First-principles data

r2SCAN+rVV10 gives H2 adsorbed on O-WF₅*-bearing amorphous SiO₂ surface with 4.1 OH per nm², made by O-H* + WF₆ → O-WF₅* + HF (supercell area of 1.45 nm²) (remark: one patch of a glass that a learned potential made; the reference surface relaxed to a lower form; the slab has a lower form) a nearest-neighbour distance from the molecule's H to surface O of 2.60 Å and a net Bader charge on the adsorbed molecule of 0.00 e.
r2SCAN+rVV10 predicts that H2 adsorbed on a full inhibitor layer of butylphosphonic acid (bound by BuPO3H2 + OH* → PC4H10O3* + H2O; 5.4 per nm²) on amorphous Al₂O₃ surface bearing 7.2 OH groups per nm² (supercell area of 1.11 nm²) (remark: one patch of a glass that a learned potential made; the reference surface relaxed to a lower form; the slab has a lower form) has a nearest-neighbour distance from the molecule's H to surface O of 2.53 Å and a net Bader charge on the adsorbed molecule of 0.00 e.
r2SCAN+rVV10 predicts that H2 adsorbed on amorphous MoO3 with 4.1 OH per nm² (a model of molybdenum's native oxide), carrying the product of O-H* + MoO2Cl2 → O-MoO2Cl* + HCl (supercell area of 1.46 nm²) (remark: one patch of a glass that a learned potential made; the precursor's own reaction is doubtful) has a nearest-neighbour distance from the molecule's H to surface O of 2.76 Å and a net Bader charge on the adsorbed molecule of 0.00 e.
r2SCAN+rVV10 gives H2 adsorbed on a full inhibitor layer of (dimethylamino)trimethylsilane (bound by SiMe3(NMe2) + H* → SiC3H9* + C2H7N; 2.5 per nm²) on amorphous HfO₂ surface bearing 6.7 OH groups per nm² (supercell area of 1.19 nm²) (remark: one patch of a glass that a learned potential made) a nearest-neighbour distance from the molecule's H to surface O of 2.48 Å and a net Bader charge on the adsorbed molecule of -0.01 e.